Computed values

When Ba2BiSbO4Cl2 [Amm2] is calculated with MACE-MPA-0 (machine-learned potential), the formation energy is -2.20 eV/atom. When TaRuO4 [Cmmm] is calculated with SevenNet-0 (machine-learned potential), the formation energy is -1.97 eV/atom. When Ba2SiGeO6 [P21] is calculated with vdW-DF-cx (remark: doubtful: it includes the strain energy of another functional's geometry), the formation energy is -2.79 eV/atom. We ran revPBE+D3(BJ) on Ge3C [P3m1] (remark: doubtful: it includes the strain energy of another functional's geometry) and found that its formation energy is 0.55 eV/atom. We ran DFT (PBE) on Cs7RbPb2Cl12 [R32] and found that its formation energy is -1.81 eV/atom. We ran DFT-LDA on ScGaO3 [C2/m] (remark: doubtful: it includes the strain energy of another functional's geometry) and found that its formation energy is -3.02 eV/atom. When lithium borocarbide [P63/mmc] is calculated with DFT (PBE), the formation energy is -0.43 eV/atom. We ran r2SCAN meta-GGA on a sheet of GeBi2Te4 [R-3m] (1 layer) (remark: doubtful: it includes the strain energy of another functional's geometry) and found that its formation energy is -0.18 eV/atom. We ran DFT-LDA on an atomically thin sheet of Sn2SiGeS8 (remark: doubtful: it includes the strain energy of another functional's geometry) and found that its formation energy is -0.45 eV/atom. When K4Sb2O5 [Amm2] is calculated with MACE-MPA-0 (machine-learned potential), the formation energy is -1.58 eV/atom. We ran SevenNet-0 (machine-learned potential) on Pb3Sn2S2Se3 [R-3m] and found that its formation energy is -0.50 eV/atom. When Ti2NbCN2 [Immm] is calculated with DFT (PBEsol), the formation energy is -1.45 eV/atom.